gaseous SnCl4(PH3), name: tetrachloro(phosphine)tin
functional: binary-encounter-Bethe (BEB) theory on G0W0 levels//ωB97X-D3(BJ)
remark: this method missed its lab check
maximum total EI cross section: 22.1 Å²

gaseous B(OH)2, name: dihydroxoboron
functional: binary-encounter-Bethe (BEB) theory on Hartree-Fock orbitals with an ωB97M-V threshold
remark: this method missed its lab check
maximum total EI cross section: 5.18 Å²

gaseous SiBr3I, name: tribromoiodosilane
functional: binary-encounter-Bethe (BEB) theory on G0W0 levels//ωB97X-D3(BJ)
remark: this method missed its lab check
maximum total EI cross section: 20.8 Å²

gaseous SeS, name: selenium monosulfide
functional: binary-encounter-Bethe (BEB) theory on Hartree-Fock orbitals with an ωB97M-V threshold
remark: this method missed its lab check
maximum total EI cross section: 7.84 Å²

gaseous GaO2, name: gallium dioxide
functional: binary-encounter-Bethe (BEB) theory on G0W0 levels//ωB97X-D3(BJ)
remark: this method missed its lab check
maximum total EI cross section: 6.29 Å²

gaseous OCH2CF3, name: 2,2,2-trifluoroethoxyl radical
functional: binary-encounter-Bethe (BEB) theory on G0W0 levels//ωB97X-D3(BJ)
remark: this method missed its lab check
maximum total EI cross section: 8.74 Å²

gaseous SnH2(NH3), name: amminedihydridotin
functional: binary-encounter-Bethe (BEB) theory on Hartree-Fock orbitals with an ωB97M-V threshold
remark: this method missed its lab check
maximum total EI cross section: 8.93 Å²

gaseous ZnMe(OSiH3), name: methyl(siloxo)zinc
functional: binary-encounter-Bethe (BEB) theory on G0W0 levels//ωB97X-D3(BJ)
remark: this method missed its lab check
maximum total EI cross section: 11.6 Å²

gaseous Cu(OH), name: hydroxocopper
functional: binary-encounter-Bethe (BEB) theory on G0W0 levels//ωB97X-D3(BJ)
remark: not checked against measurements
maximum total EI cross section: 6.38 Å²
electron energy E$_{max}$ at peak ionization cross section: 114 eV

gaseous CF2I, name: difluoroiodomethyl radical
functional: binary-encounter-Bethe (BEB) theory on Hartree-Fock orbitals with an ωB97M-V threshold
remark: this method missed its lab check
maximum total EI cross section: 7.92 Å²

gaseous SrMe2, name: dimethylstrontium
functional: binary-encounter-Bethe (BEB) theory on G0W0 levels//ωB97X-D3(BJ)
remark: this method missed its lab check
maximum total EI cross section: 13.4 Å²

gaseous InMe(NCO), name: (isocyanato)(methyl)indium
functional: binary-encounter-Bethe (BEB) theory on Hartree-Fock orbitals with an ωB97M-V threshold
remark: this method missed its lab check
maximum total EI cross section: 11.0 Å²